Simulation summary

* BaSn2O2(OH)2 [P21/m]: r²SCAN and r²SCAN+rVV10 electronic part of the relative permittivity (ε_el) 4.34, ε_ion 5.80, refr. index 2.08, Δn 0.255, reflectance in the transparent region below the gap 0.124, electronic contribution to the polarizability 18.4 Å³ per formula unit
* La2Ti2O7 [P21]: HSE06 electronic part of the relative permittivity (ε_el) 4.74, refr. index 2.18, Δn 0.085, reflectance in the transparent region below the gap 0.137, electronic contribution to the polarizability 18.6 Å³ per formula unit